DD-r²SCAN predicts that a Zn monovacancy paired with W at the In position (V_Zn–W_In) in monoclinic InGaZnO4 (indium gallium zinc oxide) [No. 10] (cation-ordered model, 6-fold O-coordinated In site, mean neighbour distance 2.19 Å, spin moment 0 μB at charge +1 and 1 μB at charge 0) (remark: such values missed their lab check) has a ΔE_rel at q = +1, initial geometry q = 0 of 0.96 eV, a dimensionless Huang–Rhys coupling constant S for the defect relaxing in charge state +1 from its charge 0 geometry of 25, an effective mode energy in charge state +1, one-dimensional +1/0 configuration coordinate of 33 meV, a ΔE_rel at q = 0, initial geometry q = +1 of 0.98 eV, a dimensionless Huang–Rhys coupling constant S for the defect relaxing in charge state 0 from its charge +1 geometry of 26 and an effective mode energy in charge state 0, one-dimensional +1/0 configuration coordinate of 32 meV.
DFT-r2SCAN predicts that As at the O position (As_O) in monoclinic zirconium(IV) oxide (at the O site with 3 Zr neighbors (average distance 2.09 Å), spin moment 0 μB in the +5 charge state and 1 μB in the +4 charge state, with the +4 charge state in a metastable structure) (remark: it has rearranged away from the named sites; one charge is never the lowest (negative U); such values missed their lab check) has a ΔE_rel at q = +5, initial geometry q = +4 of 2.14 eV, a dimensionless Huang–Rhys coupling constant S for the defect relaxing in charge state +5 from its charge +4 geometry of 47, an effective mode energy in charge state +5, one-dimensional +5/+4 configuration coordinate of 42 meV, a ΔE_rel at q = +4, initial geometry q = +5 of 0.98 eV, a dimensionless Huang–Rhys coupling constant S for the defect relaxing in charge state +4 from its charge +5 geometry of 41 and an effective mode energy in charge state +4, one-dimensional +5/+4 configuration coordinate of 19 meV.
DD-r²SCAN gives Cu in an interstitial position paired with C at the O position (Cu_i–C_O) in quartz (silicon(IV) oxide) [No. 154] (spin state with total moment 0 μB for defect charge +3 and 1 μB for defect charge +2, metastable form of the defect at charge +2) (remark: the same atoms are lower as another defect; a lower electronic state was found; the pair isn't bound at some charges; an unsure charge correction; such values missed their lab check) a ΔE_rel at q = +3, initial geometry q = +2 of 1.82 eV and a ΔE_rel at q = +2, initial geometry q = +3 of 1.81 eV.
DFT-r2SCAN predicts that a Ga monovacancy paired with S at the O position (V_Ga–S_O) in monoclinic gallium sesquioxide (Ga site: 4-fold O coordination, mean distance 1.84 Å, O site: 3-fold Ga coordination, mean distance 1.87 Å, net moment 0 μB (q = +3) and 1 μB (q = +2)) (remark: it has rearranged away from the named sites; the same atoms are lower as another defect; one charge is never the lowest (negative U); from an extrapolated curve; such values missed their lab check) has a ΔE_rel at q = +2, initial geometry q = +3 of 1.74 eV.
DFT-r2SCAN gives Al on Ge's site next to S on Ge's site in diamond-cubic Ge [Fd-3m] (net spin 1 μB at charge 0 and 0 μB at charge -1) (remark: it has rearranged away from the named sites; one charge would lose its carrier to a band; depends on the cell's size; from an extrapolated curve; such values missed their lab check) a ΔE_rel at q = 0, initial geometry q = -1 of 0.56 eV and a ΔE_rel at q = -1, initial geometry q = 0 of 0.00 eV.
HISS predicts that an In monovacancy paired with Ga at the In position (V_In–Ga_In) in bixbyite diindium trioxide [No. 206] (In sites with 6 O ligands, mean bond length 2.19 Å, and 6 O ligands, mean bond length 2.19 Å, net spin moment 0 μB when the charge is -1 and 1 μB when it is -2, metastable geometry at charge -1) (remark: a lower electronic state was found; one charge is never the lowest (negative U); such values missed their lab check) has a ΔE_rel at q = -1, initial geometry q = -2 of 3.69 eV.
DD-r²SCAN gives Si at the Hf position paired with Si at the Hf position (Si_Hf–Si_Hf) in baddeleyite-type hafnium(IV) oxide (total magnetic moment 1 μB for q = -1 and 0 μB for q = -2) (remark: one charge is never the lowest (negative U); such values missed their lab check) a ΔE_rel at q = -1, initial geometry q = -2 of 1.35 eV, a dimensionless Huang–Rhys coupling constant S for the defect relaxing in charge state -1 from its charge -2 geometry of 28, an effective mode energy in charge state -1, one-dimensional -1/-2 configuration coordinate of 43 meV, a ΔE_rel at q = -2, initial geometry q = -1 of 1.20 eV, a dimensionless Huang–Rhys coupling constant S for the defect relaxing in charge state -2 from its charge -1 geometry of 26 and an effective mode energy in charge state -2, one-dimensional -1/-2 configuration coordinate of 40 meV.
HISS gives Pt in an interstitial position (Pt_i) in sapphire (aluminum(III) oxide) (spin state with total moment 1 μB for defect charge -1 and 0 μB for defect charge -2, metastable form of the defect at charge -1) (remark: one charge is never the lowest (negative U); such values missed their lab check) a ΔE_rel at q = -1, initial geometry q = -2 of 1.93 eV and a ΔE_rel at q = -2, initial geometry q = -1 of 2.63 eV.
DFT-HSE06 predicts that interstitial Rh in zinc-blende GaAs [F-43m] (net spin 2 μB at charge +1 and 1 μB at charge 0) (remark: such values missed their lab check) has a ΔE_rel at q = +1, initial geometry q = 0 of 0.23 eV, a dimensionless Huang–Rhys coupling constant S for the defect relaxing in charge state +1 from its charge 0 geometry of 20, an effective mode energy in charge state +1, one-dimensional +1/0 configuration coordinate of 11 meV, a ΔE_rel at q = 0, initial geometry q = +1 of 0.15 eV, a dimensionless Huang–Rhys coupling constant S for the defect relaxing in charge state 0 from its charge +1 geometry of 14 and an effective mode energy in charge state 0, one-dimensional +1/0 configuration coordinate of 9 meV.
DFT-HSE06 gives Al at the Si position (Al_Si) in 4H-carborundum [No. 186] (at the h site of Si, total magnetic moment 1 μ_B for q = 0 and 0 μ_B for q = -1) (remark: from an extrapolated curve; such values missed their lab check) a ΔE_rel at q = 0, initial geometry q = -1 of 0.14 eV and a dimensionless Huang–Rhys coupling constant S for the defect relaxing in charge state 0 from its charge -1 geometry of 1.9.
DFT-HSE06 predicts that Ni at the La position (Ni_La) in hexagonal lanthanum sesquioxide [No. 164] (spin state with total moment 2 μB for defect charge -1 and 1 μB for defect charge -2, metastable form of the defect at charge -1) (remark: it has rearranged away from the named sites; such values missed their lab check) has a ΔE_rel at q = -1, initial geometry q = -2 of 1.18 eV, a dimensionless Huang–Rhys coupling constant S for the defect relaxing in charge state -1 from its charge -2 geometry of 42, an effective mode energy in charge state -1, one-dimensional -1/-2 configuration coordinate of 24 meV, a ΔE_rel at q = -2, initial geometry q = -1 of 1.19 eV, a dimensionless Huang–Rhys coupling constant S for the defect relaxing in charge state -2 from its charge -1 geometry of 39 and an effective mode energy in charge state -2, one-dimensional -1/-2 configuration coordinate of 26 meV.
DFT-r2SCAN gives Cd on Sn's site in rutile SnO2 [P42/mnm] (net spin 2 μB at charge 0 and 1 μB at charge -1) (remark: such values missed their lab check) a ΔE_rel at q = 0, initial geometry q = -1 of 0.48 eV, a dimensionless Huang–Rhys coupling constant S for the defect relaxing in charge state 0 from its charge -1 geometry of 9.1, an effective mode energy in charge state 0, one-dimensional 0/-1 configuration coordinate of 36 meV, a ΔE_rel at q = -1, initial geometry q = 0 of 0.51 eV, a dimensionless Huang–Rhys coupling constant S for the defect relaxing in charge state -1 from its charge 0 geometry of 9.3 and an effective mode energy in charge state -1, one-dimensional 0/-1 configuration coordinate of 40 meV.